r²SCAN+SOC run on rhombohedral Ba1 Nb2 O11 P2 (R-3m) finished: valence spin splitting = 0.00 meV, valence spin splitting coefficient α = 0.00 eV Å, conduction spin splitting = 0.00 meV, conduction spin splitting coefficient α = 0.00 eV Å
r²SCAN+SOC run on C18H14Te (C2/c) finished: valence spin splitting = 0.00 meV, valence spin splitting coefficient α = 0.00 eV Å, conduction spin splitting = 0.00 meV, conduction spin splitting coefficient α = 0.00 eV Å
r²SCAN+SOC run on monoclinic CsBeI3 (cesium beryllium iodide) (C2/m) finished: valence spin splitting = 0.00 meV, valence spin splitting coefficient α = 0.00 eV Å, conduction spin splitting = 0.00 meV, conduction spin splitting coefficient α = 0.00 eV Å
r²SCAN+SOC run on orthorhombic Rb2MgO2 (rubidium magnesium oxide) (Ibam) finished: valence spin splitting = 0.00 meV, valence spin splitting coefficient α = 0.00 eV Å, conduction spin splitting = 0.00 meV, conduction spin splitting coefficient α = 0.00 eV Å
r²SCAN+SOC run on monoclinic Na5AuO4 (sodium gold oxide) (C2/m) finished: valence spin splitting = 0.00 meV, valence spin splitting coefficient α = 0.00 eV Å, conduction spin splitting = 0.00 meV, conduction spin splitting coefficient α = 0.00 eV Å
r²SCAN+SOC run on C8H9NO6 (Pc) finished: valence spin splitting = 0.00 meV, conduction spin splitting = 0.00 meV
r²SCAN+SOC run on Li4Sr3P4 (Immm) finished: valence spin splitting = 0.00 meV, valence spin splitting coefficient α = 0.00 eV Å, conduction spin splitting = 0.00 meV, conduction spin splitting coefficient α = 0.00 eV Å
r²SCAN+SOC run on monoclinic Pt2SnS6 (platinum tin sulfide) (C2/m) finished: valence spin splitting = 0.00 meV, valence spin splitting coefficient α = 0.00 eV Å, conduction spin splitting = 0.00 meV, conduction spin splitting coefficient α = 0.00 eV Å
r²SCAN+SOC run on AgCdCl3 (C2/m) finished: valence spin splitting = 0.00 meV, valence spin splitting coefficient α = 0.00 eV Å, conduction spin splitting = 0.00 meV, conduction spin splitting coefficient α = 0.00 eV Å
r²SCAN+SOC run on USb2O6 (C2/m) finished: valence spin splitting = 0.00 meV, valence spin splitting coefficient α = 0.00 eV Å, conduction spin splitting = 0.00 meV, conduction spin splitting coefficient α = 0.00 eV Å
r²SCAN+SOC run on monoclinic Cs1 O1 Pa1 Se2 (P21/m) finished: valence spin splitting = 0.00 meV, valence spin splitting coefficient α = 0.00 eV Å, conduction spin splitting = 0.00 meV, conduction spin splitting coefficient α = 0.00 eV Å
r²SCAN+SOC run on Rb2KScBr6 (C2/m) finished: valence spin splitting = 0.00 meV, valence spin splitting coefficient α = 0.00 eV Å, conduction spin splitting = 0.00 meV, conduction spin splitting coefficient α = 0.00 eV Å
r²SCAN+SOC run on triclinic C14H11Br2N3O2 (P-1) finished: valence spin splitting = 0.00 meV, valence spin splitting coefficient α = 0.00 eV Å, conduction spin splitting = 0.00 meV, conduction spin splitting coefficient α = 0.00 eV Å
r²SCAN+SOC run on monoclinic Ca6 Po1 Se5 (C2/m) finished: valence spin splitting = 0.00 meV, valence spin splitting coefficient α = 0.00 eV Å, conduction spin splitting = 0.00 meV, conduction spin splitting coefficient α = 0.00 eV Å
r²SCAN+SOC run on monoclinic Se2 Te1 (P2) finished: valence spin splitting = 160 meV, conduction spin splitting = 20 meV
r²SCAN+SOC run on monoclinic Rb2AuH3 (rubidium gold hydride) (C2/c) finished: valence spin splitting = 0.00 meV, valence spin splitting coefficient α = 0.00 eV Å, conduction spin splitting = 0.00 meV, conduction spin splitting coefficient α = 0.00 eV Å
r²SCAN+SOC run on orthorhombic B2 Bi2 Ca1 O7 (Pnma) finished: valence spin splitting = 0.00 meV, valence spin splitting coefficient α = 0.00 eV Å, conduction spin splitting = 0.00 meV, conduction spin splitting coefficient α = 0.00 eV Å
r²SCAN+SOC run on Ca2SnGeN4 (Pmn21) finished: valence spin splitting = 6 meV, conduction spin splitting = 0.00 meV, conduction spin splitting coefficient α = 0.06 eV Å
r²SCAN+SOC run on cubic ordered Rb0.25Na0.75PaS3 (Im-3) finished: valence spin splitting = 0.00 meV, valence spin splitting coefficient α = 0.00 eV Å, conduction spin splitting = 0.00 meV, conduction spin splitting coefficient α = 0.00 eV Å
r²SCAN+SOC run on Rb3LiCr2O8 (P-3m1) finished: valence spin splitting = 0.00 meV, valence spin splitting coefficient α = 0.00 eV Å, conduction spin splitting = 0.00 meV, conduction spin splitting coefficient α = 0.00 eV Å
r²SCAN+SOC run on triclinic dichloroquinacridone (P-1) finished: valence spin splitting = 0.00 meV, valence spin splitting coefficient α = 0.00 eV Å, conduction spin splitting = 0.00 meV, conduction spin splitting coefficient α = 0.00 eV Å
r²SCAN+SOC run on Sn2OBr2 (C2/m) finished: valence spin splitting = 0.00 meV, valence spin splitting coefficient α = 0.00 eV Å, conduction spin splitting = 0.00 meV, conduction spin splitting coefficient α = 0.00 eV Å
r²SCAN+SOC run on K2Pd(SeO4)2 (P-1) finished: valence spin splitting = 0.00 meV, valence spin splitting coefficient α = 0.00 eV Å, conduction spin splitting = 0.00 meV, conduction spin splitting coefficient α = 0.00 eV Å
r²SCAN+SOC run on triclinic C19H18N2 (P-1) finished: valence spin splitting = 0.00 meV, valence spin splitting coefficient α = 0.00 eV Å, conduction spin splitting = 0.00 meV, conduction spin splitting coefficient α = 0.00 eV Å
r²SCAN+SOC run on cubic Mg6TiO8 (magnesium titanium oxide) (Fm-3m) finished: valence spin splitting = 0.00 meV, valence spin splitting coefficient α = 0.00 eV Å, conduction spin splitting = 0.00 meV, conduction spin splitting coefficient α = 0.00 eV Å
r²SCAN+SOC run on Cs3Y2(NH2)9 (R-3c) finished: valence spin splitting = 0.00 meV, valence spin splitting coefficient α = 0.00 eV Å, conduction spin splitting = 0.00 meV, conduction spin splitting coefficient α = 0.00 eV Å
r²SCAN+SOC run on monoclinic trimagnesium diantimonide (C2/m) finished: valence spin splitting = 0.00 meV, valence spin splitting coefficient α = 0.00 eV Å, conduction spin splitting = 0.00 meV, conduction spin splitting coefficient α = 0.00 eV Å
r²SCAN+SOC run on monoclinic lanthanum ammonium sulfate (P21/m) finished: valence spin splitting = 0.00 meV, valence spin splitting coefficient α = 0.00 eV Å, conduction spin splitting = 0.00 meV, conduction spin splitting coefficient α = 0.00 eV Å
r²SCAN+SOC run on monoclinic dipotassium disilicate (Cc) finished: valence spin splitting = 0.00 meV, conduction spin splitting = 0.00 meV
r²SCAN+SOC run on orthorhombic O5 P1 Sb1 (P212121) finished: valence spin splitting = 0.00 meV, conduction spin splitting = 0.00 meV
r²SCAN+SOC run on AlH3 (Cmcm) finished: valence spin splitting = 0.00 meV, valence spin splitting coefficient α = 0.00 eV Å, conduction spin splitting = 0.00 meV, conduction spin splitting coefficient α = 0.00 eV Å
r²SCAN+SOC run on tetragonal Cl1 Cs2 I5 Th1 (I4mm) finished: valence spin splitting = 0.00 meV, valence spin splitting coefficient α = 0.12 eV Å, conduction spin splitting = 0.00 meV